Crystal	Space group	Method	Formation energy [eV/atom]
MgPd2 intermetallic	Fd-3m, #227	DFT (PBEsol)	-0.40
ordered HgSe0.8Te0.2	R3m, #160	r2SCAN meta-GGA	-0.23
MgHf2O5 (magnesium hafnium oxide)	Cmcm, #63	TM	-3.38
Mg2Sc2Cu3 intermetallic	R-3m, #166	DFT (PBEsol)	-0.14
Nb2WCN2	Amm2, #38	optB88-vdW	-0.85
MgBeZn4Se2Te4	Cm	AM05	-0.54
Co2MnIn	Fm-3m	PET-OMat-S (machine-learned potential)	0.04
BaPdHgGa	R3m	DFT (PBEsol)	-0.52
ZrPdSn	P63mc	LAK	-0.65
YSc5N6 (yttrium scandium nitride)	P-3m1, #164	r2SCAN+SOC	-2.13
Au3In intermetallic	P6_3/mmc, #194	DFT (PBEsol)	-0.13
NiCuIn4	P4/mmm	SevenNet-0 (machine-learned potential)	-0.10